MS1 run on La₂Pt₃AgSi₄ in No. 115, neutral Si-site vacancy (site 1 of 3), supercell size: 40 atoms, reference: pure elements (remark: doubtful: it includes the strain energy of another functional's geometry) finished: formation energy = 2.04 eV
vdW-DF2 run on BaRhBiO₆ in No. 149, neutral interstitial O, supercell size: 27 atoms, reference: pure elements (remark: doubtful: it includes the strain energy of another functional's geometry) finished: formation energy = 0.98 eV
SevenNet-l3i5 (machine-learned potential) run on Y₂NiGe₃ in No. 191, neutral Ge-site vacancy, supercell size: 24 atoms, reference: pure elements finished: formation energy = 1.15 eV
DFT-r2SCAN run on ScIn₄GaN₆ in No. 8, neutral In-site vacancy (site 3 of 4), supercell size: 36 atoms, reference: pure elements (remark: doubtful: the cell's symmetry or starting geometry may have kept it from a lower structure) finished: formation energy = 6.45 eV
SevenNet-0 (machine-learned potential) run on ordered CdS₀.₇₅Se₀.₂₅ in No. 6, neutral interstitial Cd, supercell size: 32 atoms, reference: pure elements finished: formation energy = 1.16 eV
DFT-HSE06 run on BeY₃CrS₇ in No. 173, neutral interstitial S, supercell size: 24 atoms, reference: pure elements (remark: not the ground state; doubtful: it includes the strain energy of another functional's geometry) finished: formation energy = 1.49 eV
PET-OMat-S (machine-learned potential) run on Mg6ZnGa in C2/m, neutral Ga-on-Zn antisite, 32-atom cell, from the pure elements finished: formation energy = -0.12 eV
r²SCAN+D3(BJ) run on ZrMo3S5Te3 in P3m1, neutral S interstitial, 36-atom cell, from the pure elements (remark: doubtful: the cells may differ in a second way, such as a distortion that only some of them made, so their differences needn't come from the stated change) finished: formation energy = -0.04 eV